Compound, Symmetry, Theory, Result
CsPH2, Cmcm, G0W0 with the Bethe-Salpeter equation (from r2SCAN), G0W0-BSE energy of the first direct exciton 3.48 eV; calculated Eb of the optical-gap exciton 0.64 eV
Li2Cs2SiO4, "P-1, triclinic", G0W0 with the Bethe-Salpeter equation (from r2SCAN), G0W0-BSE energy of the first direct exciton 6.14 eV; calculated Eb of the optical-gap exciton 0.82 eV
orthorhombic SnSrO3, "Pnma, orthorhombic", G0W0 with the Wannier-Mott model (from r2SCAN), G0W0-BSE energy of the first direct exciton 4.02 eV
KAlSi2S6, P1, G0W0 with the Bethe-Salpeter equation (from r2SCAN), G0W0-BSE energy of the first direct exciton 4.62 eV; calculated Eb of the optical-gap exciton 0.47 eV
PdAg2Cl5, "P-1, triclinic", G0W0 with the Wannier-Mott model (from r2SCAN), G0W0-BSE energy of the first direct exciton 0.43 eV
TiCaSiO5, "C2/c, monoclinic", G0W0 with the Bethe-Salpeter equation (from r2SCAN), G0W0-BSE energy of the first direct exciton 4.30 eV; calculated Eb of the optical-gap exciton 1.13 eV
BaZn2B2O6, "P2_12_12_1, orthorhombic", G0W0 with the Bethe-Salpeter equation (from r2SCAN), G0W0-BSE energy of the first direct exciton 5.68 eV; calculated Eb of the optical-gap exciton 0.66 eV
Be2RbPS, "I4mm, tetragonal", G0W0 with the Bethe-Salpeter equation (from r2SCAN), G0W0-BSE energy of the first direct exciton 3.24 eV; calculated Eb of the optical-gap exciton 0.24 eV
InBr, Cmcm, G0W0 with the Wannier-Mott model (from r2SCAN), G0W0-BSE energy of the first direct exciton 2.21 eV
chalcopyrite AlAgS2, -, G0W0 with the Wannier-Mott model (from r2SCAN), G0W0-BSE energy of the first direct exciton 3.40 eV
triclinic CaGe2O5, -, G0W0 with the Wannier-Mott model (from r2SCAN), G0W0-BSE energy of the first direct exciton 5.17 eV
TaNaCs2Te4, "C2, monoclinic", G0W0 with the Bethe-Salpeter equation (from r2SCAN), G0W0-BSE energy of the first direct exciton 2.07 eV; S1 exciton binding energy on the G₀W₀ band structure 0.79 eV
Sc3Li3Te2O12, "R3, rhombohedral", G0W0 with the Bethe-Salpeter equation (from r2SCAN), G0W0-BSE energy of the first direct exciton 5.28 eV; calculated Eb of the optical-gap exciton 1.17 eV
RbScO2, R-3m, G0W0 with the Bethe-Salpeter equation (from r2SCAN), G0W0-BSE energy of the first direct exciton 5.56 eV; calculated Eb of the optical-gap exciton 0.62 eV
cristobalite-type BPO4, I-4, G0W0 with the Bethe-Salpeter equation (from r2SCAN), G0W0-BSE energy of the first direct exciton 10.24 eV; calculated Eb of the optical-gap exciton 1.28 eV
Ti2Cs2O5, "R32, rhombohedral", G0W0 with the Bethe-Salpeter equation (from r2SCAN), G0W0-BSE energy of the first direct exciton 4.80 eV